DFT results

Fe3N2 (space group I4/mmm) (AFM stacking of FM (110) layers) was studied in DFT (r2SCAN), where its total magnetic moment per atom equals 0.00 Bohr magnetons per atom. Within DFT (PBEsol), Au3CoZr2 (space group P4mm) is found to have a total magnetic moment per atom of 0.11 Bohr magnetons per atom. Within v2-sregTM, ordered MnAl0.5Ga0.5 (space group P4/mmm) is found to have a total magnetic moment per atom of 0.93 Bohr magnetons per atom. Within DFT (PBEsol), TiMnLaSi2 (space group I-4m2) (cell parameters taken from LaMnTiGe2) is found to have a total magnetic moment per atom of 0.30 Bohr magnetons per atom. Within DFT (r2SCAN), Cr2BaO4 (space group I41/amd) (cell parameters taken from BaMo2O4) is found to have a total magnetic moment per atom of 0.00 Bohr magnetons per atom. Within OFR2, TaFeNi2O6 (space group R3) is found to have a total magnetic moment per atom of 0.50 Bohr magnetons per atom. Rb2LiNiF6 (space group Fm-3m) was studied in DFT (r2SCAN), where its total magnetic moment per atom equals 0.10 Bohr magnetons per atom. Al2Mn3B2 (space group Cmmm) (moments aligned ferromagnetically) was studied in DFT (PBEsol), where its total magnetic moment per atom equals 0.15 Bohr magnetons per atom. TiRhCoGa (space group F-43m) was studied in DFT (r2SCAN) (remark: not the ground state), where its total magnetic moment per atom equals 0.25 Bohr magnetons per atom. FeCe2Ge4 (space group Amm2) was studied in rMS-RPBEl (remark: doubtful), where its total magnetic moment per atom equals 0.18 Bohr magnetons per atom. Na3NiO2 (space group P42/mnm) was studied in N12-SX, where its total magnetic moment per atom equals 0.17 Bohr magnetons per atom. Within DFT (PBEsol), CoMnGe (space group Pnma) (strained +3.38% in shear between [100] and [001]) is found to have a total magnetic moment per atom of 1.21 Bohr magnetons per atom. In experiments on unstrained CoMnGe (TiNiSi type, Pnma), the saturation moment per atom is 1.38 μB (approximate). Within DFT (PBEsol), Zn3Pd2Ce (space group P6/mmm) is found to have a total magnetic moment per atom of 0.16 Bohr magnetons per atom. Within r2SCAN0, PbNiTi (space group F-43m) (cell parameters taken from TiPtPb) is found to have a total magnetic moment per atom of 0.00 Bohr magnetons per atom. Within TM, CrPt4Ni3 (space group I4/mmm) (-3.6% uniaxial strain along [001]) is found to have a total magnetic moment per atom of 0.55 Bohr magnetons per atom. Within DFT (r2SCAN), GaIrV3Te8 (space group R3m) is found to have a total magnetic moment per atom of 0.25 Bohr magnetons per atom. Co2Mn2TiZr (space group Pc) was studied in DFT (PBEsol), where its total magnetic moment per atom equals 0.23 Bohr magnetons per atom. MnCr2TaO8 (space group Cm) was studied in HSE03, where its total magnetic moment per atom equals 0.67 Bohr magnetons per atom. Within hybrid DFT (HSE06), Cu2Gd2S5 (space group P42/m) is found to have a total magnetic moment per atom of 1.35 Bohr magnetons per atom. Within HISS, Al4Ni2CuMn (space group P4/mmm) is found to have a total magnetic moment per atom of 0.42 Bohr magnetons per atom. Within DFT (r2SCAN), AlPtV (space group P63/mmc) (AFM stacking of FM (0001) layers) (remark: doubtful: this method may have relaxed the cell to another structure than the given one) is found to have a total magnetic moment per atom of 0.02 Bohr magnetons per atom. Within BLYP, Co7Fe (space group Pmmm) is found to have a total magnetic moment per atom of 1.73 Bohr magnetons per atom. Co4Ag3Al (space group Cm) (spins ferromagnetic) was studied in DFT (PBEsol), where its total magnetic moment per atom equals 0.70 Bohr magnetons per atom. CoTi (space group Pm-3m) (-3.6% uniaxial strain parallel to [111]) was studied in PBEsol+SOC (remark: doubtful), where its total magnetic moment per atom equals 0.32 Bohr magnetons per atom.